Calculated properties

compound; system; method; remark; result
CO/Ge(100)-(2×1)-Cl (one Cl bonded to each dimer atom); non-dissociative adsorption, θ = 0.78 nm⁻²; r2SCAN+rVV10; -; "minimum non-bonding separation of adsorbate C from surface Cl 3.52 Å; largest Δd(C-O) on adsorption 0.000 Å"
gaseous Zn(allyl)2⁻; doublet, rearranged, anion of: bis(allyl)zinc; ωB97X-D3(BJ); -; shortest Zn–C distance 2.078 Å
diamond cubic silicon; Pt_Si, charge +1, spin 1/2, about C3v symmetry, nucleus: Si with 4 Si at 2.35 to 2.36 Å, 3.8 Å from the atom with the most spin, mean of 3 alike; r2SCAN on HSE06 geometries; -; spin density integrated over the atom's Voronoi cell 0.029 electrons
amorphous In-Ga-Zn-O (In:Ga:Zn = 1:3:6); O atom (neighbours Zn at 1.91 Å (which has 4 O), Zn at 1.98 Å (4 O), Zn at 1.99 Å (4 O), Zn at 2.08 Å (5 O)), melt-quench model no. 1, without defects, 1 eV smearing, energy calibration from the experimental ZnO peak position; LAK with a full core hole on r2SCAN geometries; "such values missed their lab check; a learned potential made the glass"; "O K-edge XANES onset energy at σ = 0.25 Mb 531.88 eV; centre of gravity of the oxygen K-edge X-ray absorption spectrum over 528–548 eV 538.34 eV; oxygen K-shell absorption peak energy Ep (only peak) 535.8 eV"
isolated Co⁰–Bi⁰ atom pair; lowest-energy state found, zero impact parameter, as a function of c.m. collision energy; scalar-relativistic r2SCAN; not checked against measurements; "minimum approach distance at an energy of 1000 eV 0.667 Å; minimum approach distance at an energy of 3000 eV 0.4888 Å"
W adatom on freestanding perfect graphene, biaxially stretched by 2%; -; rev-vdW-DF2 on r2SCAN+rVV10 geometries; the same calculation in r2SCAN+rVV10 missed its lab check; "E_ads at the most favorable site, referenced to the isolated atom, positive for binding 0.81 eV; ETS (through-sheet penetration, free atom = 0) 3.68 eV"
the reaction MoO(OH)Br2* → MoO2Br2* + H* on Si-terminated hexagonal MoSi2(10-11); -; rev-vdW-DF2; -; "O-H bond length in the transition state (breaking bond) 1.36 Å; transition-state imaginary-mode wavenumber with immobile slab atoms, sign dropped 1380 cm-1; net QTAIM charge on the adsorbate in the transition state -2.24 e; change in forward activation energy on including zero-point energy -0.18 eV"
gas-phase reaction SiCl3(CH2CH2CH3) + SiH(NH2)3 → SiHCl2(CH2CH2CH3) + SiCl(NH2)3; "second reactant: a molecular model of a hydride on nitride; surface modeled: silicon nitride"; ωB97X-D3(BJ); -; "r_Si–H (new bond in product 1) 1.48 Å; Si–H Mayer bond order in the first product (new bond) 0.95; Hirshfeld atomic charge of silicon in product 1 0.36 e; Si–Cl internuclear separation for the new bond in the second-listed product 2.07 Å; Mayer's bond order for the new silicon-chlorine bond in the second-listed product 1.10; Hirshfeld partial charge q(Si) in the second product 0.44 e"
amorphous InGaZnO4; "Zn atom (bonded to 4 O; 3.50 Å from the defect) at an O vacancy (charge +2; the missing O was bonded to 3 In and 1 Zn; nearest metals In at 2.1 Å, Zn at 2.2 Å, In at 2.4 Å, In at 2.9 Å and Ga at 3.0 Å)"; LAK on r2SCAN geometries; "such values missed their lab check; a learned potential made the glass"; C_Q(⁶⁷Zn) 12.4 MHz
elementary step CHNH* → CNH* + H* at the Hf/N-terminated (100) surface of HfN; -; r2SCAN+rVV10//rev-vdW-DF2; "not checked against measurements; the program warned about an electronic state"; ΔE_rxn (species adsorbed separately) 0.33 eV
Na_i in amorphous Na2Si2O5; q = +1, EF = Eg/2 above the VBM, average of the lowest-energy sites of all cells; DFT-r2SCAN; "not checked against measurements; a learned potential made the glass"; "E_sol (ref. bulk Na) -1.41 eV; E_sol vs. isolated Na atom -2.49 eV"
MnP-type NiSi(010) under a thin melt-quenched Ru layer; layer of 30 atoms per nm², mean of 2 samples, 114 Å² surface cell; DFT-r2SCAN; a learned potential made the layer; "mean Ni-Ru bond length at the interface with the substrate, added-atom bonds only 2.73 Å; mean Si-Ru bond length at the interface with the substrate, added-atom bonds only 2.50 Å"